r2SCAN meta-GGA run on CeNi2Sn2 (P4/nmm) finished: calculated energy band gap = 0.00 eV; vs expt.: band gap = 0 eV (CaBe2Ge2 type, a metal, no gap)
DFT (PBE) run on HfIr2Zn (Fm-3m) finished: ΔEf = -0.70 eV/atom
r2SCAN+rVV10 run on TlPrHgTe3 (thallium praseodymium mercury telluride) (R3m) finished: D_calc = 7.17 g/cc
HSE06 hybrid DFT run on CaTlI2Br (Cmcm) finished: calculated min. direct gap = 4.54 eV
r2SCAN meta-GGA run on SrNi5Sn3 (Cmcm) finished: ΔEf = -0.23 eV/atom
r2SCAN+rVV10 run on CaLi2SiSe4 (I-42m) finished: ΔEf = -1.32 eV/atom
r2SCAN meta-GGA run on TcO(SO4)·H2O (C2) finished: V/N = 11.5 Å³/atom
r2SCAN+U run on Sr2Mn3O8 (strontium manganese oxide) (C2/m) finished: ΔEf = -2.38 eV/atom